Calculated properties

amorphous Si3N4 with 4.3×10¹⁴ cm⁻² NH2 and 4.3×10¹⁴ cm⁻² NH, reaction [C5H7O2]* + Ru(EtCp)2 → EtCp* + [C5H7O2]Ru(EtCp) (Ru(EtCp)2 = bis(ethylcyclopentadienyl)ruthenium) at a full inhibitor layer of acetylacetone (enol) (bound by Hacac + NH2* → C5H7O2* + NH3; 3.4 per nm²), supercell area 1.16 nm², p_gas = 10 Pa
functional: transition-state theory on r²SCAN+rVV10
remark: not checked against measurements; from a constrained structure, not a true saddle; its edge-sharing tetrahedra may be unusually reactive; one patch of a glass that a learned potential made; the slab has a lower form; with estimated vibrations
log10 A (s⁻¹), reaction from the adsorbed state, 250 °C: 12.9
log10 of the surface reaction rate constant relative to the adsorbed state, k in s⁻¹, T = 250 °C: -60.9

methylated amorphous SiO2 (a model of SiOCH), with 2.8 Si-CH3 and 1.4 OH per nm², carrying the product of O-H* + RuCp2 → O-Ru(C5H5)* + CpH, reaction Ru(C5H5)* + H2 → RuH(C5H5)* + H* (with that H on an atom that held the fragment), 1.45 nm² cell, gas at 10 Pa
functional: transition-state theory on r²SCAN+rVV10
remark: not checked against measurements; one patch of a glass that a learned potential made; the slab may have a lower form
log10 A (s⁻¹), reaction from the adsorbed state, 250 °C: 13.1
log10 of the surface reaction rate constant relative to the adsorbed state, k in s⁻¹, T = 250 °C: 4.3

clean Mo(110), reaction Ru(tmm)(CO)3 → C7H5O3Ru* + H* (by C-H scission; Ru(tmm)(CO)3 = tricarbonyl(trimethylenemethane)ruthenium) at a full inhibitor layer of (dimethylamino)trimethylsilane (bound by SiMe3(NMe2) → SiC5H14N* + ½ H2; 2.0 per nm²), supercell area 1.54 nm², p_gas = 10 Pa
functional: transition-state theory on r²SCAN+rVV10
remark: not checked against measurements; from a constrained structure, not a true saddle; its electronic state is in doubt; the top may be a constrained point on the way into the layer; with estimated vibrations
log10 A (s⁻¹), reaction from the adsorbed state, 250 °C: 12.1
log10 of the surface reaction rate constant relative to the adsorbed state, k in s⁻¹, T = 250 °C: 7.3

amorphous InGaZnO4 surface bearing 6.9 OH groups per nm², reaction Ru(EtCp)2 → Ru(EtCp)* + EtCp* (Ru(EtCp)2 = bis(ethylcyclopentadienyl)ruthenium), supercell area 1.16 nm², p_gas = 10 Pa
functional: transition-state theory on r²SCAN+rVV10
remark: this method missed its lab check on sticking probabilities; crowded by its periodic images; one patch of a glass that a learned potential made; the saddle covers only part of the step; the slab has a lower form; with estimated vibrations
log10 A (s⁻¹), reaction from the adsorbed state, 250 °C: 12.3
log10 of the surface reaction rate constant relative to the adsorbed state, k in s⁻¹, T = 250 °C: -8.9

amorphous Al2O3 surface bearing 7.2 OH groups per nm², reaction O-H* + Mo(NtBu)2(NMe2)2 → O-Mo(NtBu)2(NMe2)* + HNMe2 (Mo(NtBu)2(NMe2)2 = bis(tert-butylimido)bis(dimethylamido)molybdenum) at a full inhibitor layer of butylphosphonic acid (bound by BuPO3H2 + OH* → PC4H10O3* + H2O; 5.4 per nm²), supercell area 1.11 nm², p_gas = 10 Pa
functional: transition-state theory on r²SCAN+rVV10
remark: not checked against measurements; crowded by its periodic images; from a constrained structure, not a true saddle; one patch of a glass that a learned potential made; the reference layer relaxed to a lower form; the slab has a lower form; with estimated vibrations
log10 A (s⁻¹), reaction from the adsorbed state, 250 °C: 10.2
log10 of the surface reaction rate constant relative to the adsorbed state, k in s⁻¹, T = 250 °C: -161.8

Cu2O(100) with 5.6 bridging OH per nm² (a model of copper's native oxide), carrying the product of O-H* + RuO4 → O-RuO3(OH)*, reaction RuO3(OH)* + H2 → RuHO2(OH)2*, supercell area 1.43 nm², p_gas = 10 Pa
functional: transition-state theory on r²SCAN+rVV10
remark: not checked against measurements; a spin crossing wasn't calculated; the precursor's own reaction is doubtful; with estimated vibrations
log10 A (s⁻¹), reaction from the adsorbed state, 250 °C: 10.8
log10 of the surface reaction rate constant relative to the adsorbed state, k in s⁻¹, T = 250 °C: -1.7

amorphous Ta2O5 surface bearing 4.7 OH groups per nm², reaction MoCl5 → MoCl4* + Cl* at a full inhibitor layer of butanethiol (bound by BuSH + OH* → C4H9S* + H2O; 3.1 per nm²), supercell area 1.27 nm², p_gas = 10 Pa
functional: transition-state theory on r²SCAN+rVV10
remark: not checked against measurements; an unconfirmed saddle; one patch of a glass that a learned potential made; the slab has a lower form; with estimated vibrations
log10 A (s⁻¹), reaction from the adsorbed state, 400 °C: 13.5
log10 of the surface reaction rate constant relative to the adsorbed state, k in s⁻¹, T = 400 °C: 6.9

bare W(110), reaction HfCl4 → HfCl3* + Cl* at a full inhibitor layer of pyridine (bound by pyridine → C5H4N* + ½ H2; 4.7 per nm²), 1.48 nm² cell, gas at 10 Pa
functional: transition-state theory on r²SCAN+rVV10
remark: not checked against measurements; the inhibitors move aside, over an unknown barrier; with estimated vibrations
log10 A (s⁻¹), reaction from the adsorbed state, 250 °C: 13.1

bare Ru(0001), reaction Hf(NMe2)4 → Hf(NMe2)3* + NMe2* (Hf(NMe2)4 = tetrakis(dimethylamido)hafnium) at a full inhibitor layer of 1,3-dimethylimidazol-2-ylidene (bound by IMe → C5H7N2* + ½ H2; 3.8 per nm²), less one molecule per cell,, 1.57 nm² cell, gas at 10 Pa
functional: transition-state theory on r²SCAN+rVV10
remark: not checked against measurements; from a constrained structure, not a true saddle; with estimated vibrations
log10 A (s⁻¹), reaction from the adsorbed state, 250 °C: 8.6
log10 of the surface reaction rate constant relative to the adsorbed state, k in s⁻¹, T = 250 °C: -41.4

pristine TiN(100), reaction WCl5 → WCl4* + Cl* at a full inhibitor layer of acetylacetone (enol) (bound by Hacac → C5H7O2* + ½ H2; 3.4 per nm²), supercell area 1.78 nm², p_gas = 10 Pa
functional: transition-state theory on r²SCAN+rVV10
remark: not checked against measurements; each molecule is taken to wait as the bound ion; the adsorbed precursor is ionized, so this holds only at about one per cell; with estimated vibrations
log10 A (s⁻¹), reaction from the adsorbed state, 400 °C: 10.6
log10 of the surface reaction rate constant relative to the adsorbed state, k in s⁻¹, T = 400 °C: -1.1

amorphous TiO2 surface bearing 4.1 OH groups per nm², reaction O-[C4H12NSi]* + Ti(NMe2)4 → O-Ti(NMe2)3* + [C4H12NSi]NMe2* (Ti(NMe2)4 = tetrakis(dimethylamido)titanium) at a full inhibitor layer of bis(dimethylamino)dimethylsilane (bound by SiMe2(NMe2)2 + H* → SiC4H12N* + C2H7N; 2.0 per nm²), supercell area 1.46 nm², p_gas = 10 Pa
functional: transition-state theory on r²SCAN+rVV10
remark: not checked against measurements; from a constrained structure, not a true saddle; one patch of a glass that a learned potential made; the true top may be higher; with estimated vibrations
log10 A (s⁻¹), reaction from the adsorbed state, 250 °C: 8.9
log10 of the surface reaction rate constant relative to the adsorbed state, k in s⁻¹, T = 250 °C: -3.7

bare Cu(111), reaction [C6H5N]H* + SiH3(NiPr2) → [C6H5N]SiH3* + HNiPr2 (SiH3(NiPr2) = (diisopropylamino)silane) at a full inhibitor layer of aniline (bound by aniline → C6H6N* + ½ H2; 5.4 per nm²), 1.48 nm² cell, gas at 10 Pa
functional: transition-state theory on r²SCAN+rVV10
remark: not checked against measurements; from a constrained structure, not a true saddle; with estimated vibrations
log10 A (s⁻¹), reaction from the adsorbed state, 250 °C: 12.4
log10 of the surface reaction rate constant relative to the adsorbed state, k in s⁻¹, T = 250 °C: -48.1

clean Co(0001), reaction [C2H3O2]* + MoCl5 → Cl* + [C2H3O2]MoCl4* at a full inhibitor layer of acetic acid (bound by AcOH → C2H3O2* + ½ H2; 6.8 per nm²), less one molecule per cell,, supercell area 1.47 nm², p_gas = 10 Pa
functional: transition-state theory on r²SCAN+rVV10
remark: not checked against measurements; from a constrained structure, not a true saddle; the adsorbed precursor is ionized, so this holds only at about one per cell; the rate leaves out the wait in a deeper state, so may be far too fast; the top may be a constrained point on the way into the layer; with estimated vibrations
log10 A (s⁻¹), reaction from the adsorbed state, 400 °C: 12.2
log10 of the surface reaction rate constant relative to the adsorbed state, k in s⁻¹, T = 400 °C: 9.9

AlN(0001) with 3/4 ML NH2 and 1/4 ML NH3 on the top-layer Al atoms, reaction N-H* + HfCp(NMe2)3 → N-Hf(NMe2)3* + CpH (HfCp(NMe2)3 = (cyclopentadienyl)tris(dimethylamido)hafnium), supercell area 1.00 nm², p_gas = 10 Pa
functional: transition-state theory on r²SCAN+rVV10
remark: this method missed its lab check on sticking probabilities; a lower path may exist; the polar slab has an unscreened field; with estimated vibrations
log10 A (s⁻¹), reaction from the adsorbed state, 250 °C: 11.0
log10 of the surface reaction rate constant relative to the adsorbed state, k in s⁻¹, T = 250 °C: -19.3

amorphous WO3 surface bearing 4.1 OH groups per square nanometer, a model of the native oxide on W metal, reaction AcOH → OAc* + H* (by O-H scission; AcOH = acetic acid), supercell area 1.46 nm², p_gas = 10 Pa
functional: transition-state theory on r²SCAN+rVV10
remark: this method missed its lab check on sticking probabilities; a higher saddle may lie on the way; an unconfirmed saddle; one patch of a glass that a learned potential made; with estimated vibrations
log10 A (s⁻¹), reaction from the adsorbed state, 250 °C: 14.1
log10 of the surface reaction rate constant relative to the adsorbed state, k in s⁻¹, T = 250 °C: 5.5

amorphous HfO2 surface bearing 6.7 OH groups per nm², reaction [C4H9N]H* + Hf(NMe2)4 → [C4H9N]Hf(NMe2)3* + HNMe2 (Hf(NMe2)4 = tetrakis(dimethylamido)hafnium) at a full inhibitor layer of butylamine (bound by BuNH2 + OH* → C4H10N* + H2O; 4.2 per nm²), supercell area 1.19 nm², p_gas = 10 Pa
functional: transition-state theory on r²SCAN+rVV10
remark: not checked against measurements; one patch of a glass that a learned potential made; with estimated vibrations
log10 A (s⁻¹), reaction from the adsorbed state, 250 °C: 7.5
log10 of the surface reaction rate constant relative to the adsorbed state, k in s⁻¹, T = 250 °C: -15.0